Calculated properties

Calculations on Sn2SiC in R3m with LAK yield a DOS within ~0.2 eV of EF of 0.401 states/eV per atom and an average electron speed at the Fermi level of 7.446 10⁵ m/s.